First-principles data

compound, symmetry, functional, plasma frequency [eV], rms Fermi velocity [×10⁵ m/s], resistivity times mean free path [×10⁻¹⁶ Ω m²], lowest plasma frequency [eV], highest plasma frequency [eV], resistivity times mean free path along best axis [×10⁻¹⁶ Ω m²]
gold tin antimonide (Au₃Sn₅Sb), #10, r2SCAN meta-GGA, 4.36, 7.68, 21.6, 3.14, 5.62, 13.5
ZrTi2Bi, Cmcm, r2SCAN meta-GGA, 2.85, 3.58, 24.2, 1.21, 3.41, 17.5
Ca₂InBi₆ intermetallic, #12, r²SCAN+rVV10, 3.83, 6.39, 23.0, 2.64, 4.32, 18.1
Zr₂V₄Ge₃C₃, #15, r2SCAN meta-GGA, 2.76, 2.51, 17.9, 1.73, 3.28, 13.3
Fe₅B₂As, #140, r2SCAN meta-GGA, 2.32, 2.21, 22.2, 1.71, 2.58, 18.7
TbVB4, Pbam, r2SCAN meta-GGA, 1.87, 2.80, 43.0, 1.50, 2.26, 33.4
ScNi₃ intermetallic, #194, r2SCAN meta-GGA, 3.64, 2.90, 13.2, 2.93, 4.76, 6.90
Ga₂Al₂Sn intermetallic, #139, r2SCAN meta-GGA, 6.99, 11.3, 11.9, 5.92, 7.47, 10.6
strontium platinum silicide (SrPt₅Si₂), #71, r2SCAN meta-GGA, 4.16, 6.07, 18.2, 3.10, 5.51, 10.5
potassium iron osmium oxide (K₃FeOs₂O₉), #164, r²SCAN+U, 2.47, 2.90, 24.5, 0.66, 2.99, 16.7
Ti₃AuCN, #164, r2SCAN meta-GGA, 2.16, 2.91, 33.4, 1.79, 2.32, 28.9
La₅Pt₂In intermetallic, #140, r2SCAN meta-GGA, 2.20, 2.51, 27.6, 2.10, 2.25, 26.9